First-principles data

Formula  Symmetry  System  Functional  Remark  Result
Sc4PdNi2Cu  R-3m  +1.5% shear strain between [0001] and [1-100]  r2SCAN-L  -  density of states within about 0.2 eV of the Fermi energy 0.665 states/eV per atom
CuZnBi  F-43m, no. 216  with the lattice vectors of CuSnBi  LDA  -  density of states within about 0.2 eV of the Fermi energy 0.425 states/eV per atom; ⟨vF⟩ 9.174 10⁵ m/s
BaRh2Zn3  P6/mmm, no. 191  -  optB88-vdW  -  density of states within about 0.2 eV of the Fermi energy 0.288 states/eV per atom
Ag3Cd  Pm-3m, no. 221  -  OFR2  -  density of states within about 0.2 eV of the Fermi energy 0.267 states/eV per atom; ⟨vF⟩ 12.83 10⁵ m/s
TaWNiCu  Pmmm, no. 47  -  HSE12  -  density of states within about 0.2 eV of the Fermi energy 0.473 states/eV per atom; ⟨vF⟩ 5.436 10⁵ m/s; G_VRH 73.71 GPa; Young's modulus E in the Hill approximation 199.8 GPa; ν (Hill average) 0.355; polycrystalline longitudinal sound velocity 4.744 km/s
AlB2  P6/mmm, no. 191  uniaxial ε_[11-20] = +2.4%, ε⊥ = 0  SCAN  -  density of states within about 0.2 eV of the Fermi energy 0.124 states/eV per atom; E(ε) − E(0) 7.774 meV atom⁻¹; uniaxial normal stress (compression negative) 13.01 GPa
Ag2Cu  P63/mmc, no. 194  -  r2SCAN  -  density of states within about 0.2 eV of the Fermi energy 0.266 states/eV per atom; directionally averaged bare plasma frequency 8.837 eV; Drude ħω_p (ab-plane component) 8.894 eV; intraband plasma energy for polarisation parallel to the c axis 8.722 eV; ρ0λ averaged over transport directions 8.353 10⁻¹⁶ Ω m²; in-plane ρ0 × λ (⊥ c) 8.132 10⁻¹⁶ Ω m²
Nb2RuCu  Fm-3m, no. 225  -  LDA  -  density of states within about 0.2 eV of the Fermi energy 1.264 states/eV per atom; ⟨vF⟩ 2.541 10⁵ m/s
CoB  P-6m2, no. 187  with the lattice vectors of RuB  r2SCAN  -  density of states within about 0.2 eV of the Fermi energy 0.491 states/eV per atom; ⟨vF⟩ 4.618 10⁵ m/s; spin polarisation near the Fermi level -18.87 %; largest on-site spin moment 1.198 μ_B
BaNiBr6  R-3m, no. 166  -  r2SCAN+rVV10  -  density of states within about 0.2 eV of the Fermi energy 0.311 states/eV per atom
YB2  I4/mmm, no. 139  -  OFR2  -  density of states within about 0.2 eV of the Fermi energy 0.577 states/eV per atom; ⟨vF⟩ 5.205 10⁵ m/s
TiNbGa6  P4/mmm, no. 123  with the lattice vectors of TiNbAl6  PBEsol  -  density of states within about 0.2 eV of the Fermi energy 0.264 states/eV per atom
GeTe2  P-3m1  -  rVV10  -  density of states within about 0.2 eV of the Fermi energy 0.678 states/eV per atom
Ti3Sn  Cmcm  -  r2SCAN  -  density of states within about 0.2 eV of the Fermi energy 1.044 states/eV per atom
ScTiP2  R-3m, no. 166  pressurized to 15 GPa  PBEsol  -  density of states within about 0.2 eV of the Fermi energy 0.441 states/eV per atom; ⟨vF⟩ 4.941 10⁵ m/s
La3AuZn2  P4/mmm, no. 123  -  r2SCAN  -  density of states within about 0.2 eV of the Fermi energy 0.910 states/eV per atom; directionally averaged bare plasma frequency 4.056 eV; Drude ħω_p (ab-plane component) 4.310 eV; intraband plasma energy for polarisation parallel to the c axis 3.494 eV; ρ0λ averaged over transport directions 17.12 10⁻¹⁶ Ω m²; in-plane ρ0 × λ (⊥ c) 15.31 10⁻¹⁶ Ω m²
PdSbAs  Pmn21, no. 31  -  HSE06  -  density of states within about 0.2 eV of the Fermi energy 0.290 states/eV per atom
Ti  Fddd, no. 70  -  PBEsol  -  density of states within about 0.2 eV of the Fermi energy 1.995 states/eV per atom; ⟨vF⟩ 2.408 10⁵ m/s
LaPtCu2  R3m  on the lattice of LaNiCu2  BLYP  -  density of states within about 0.2 eV of the Fermi energy 0.400 states/eV per atom; ⟨vF⟩ 4.843 10⁵ m/s
In5PAsSb3  R3m, no. 160  -  PBEsol  -  density of states within about 0.2 eV of the Fermi energy 0.051 states/eV per atom; G_VRH 22.11 GPa; Young's modulus E in the Hill approximation 57.50 GPa; stiffness matrix element C11 80.55 GPa; stiffness matrix element C12 33.76 GPa; stiffness matrix element C13 28.35 GPa
TaSi  Pnma, no. 62  -  vdW-DF2  -  density of states within about 0.2 eV of the Fermi energy 0.606 states/eV per atom
Zr4AlAsN2  P-6m2, no. 187  with the lattice vectors of Ti4AlAsN2  SCAN  -  density of states within about 0.2 eV of the Fermi energy 0.294 states/eV per atom
YCo2P2  I4/mmm, no. 139  -  r2SCAN+SOC  -  density of states within about 0.2 eV of the Fermi energy 0.311 states/eV per atom; largest on-site spin moment 0.833 μ_B; magnitude of the largest atomic orbital magnetic moment 0.030 μ_B
CeFeGe3  I4mm, no. 107  ε_[001] = +2%, uniaxial  r2SCAN  doubtful: the average over energy may be far from the value at the Fermi level itself, and can even change the other way  density of states within about 0.2 eV of the Fermi energy 0.870 states/eV per atom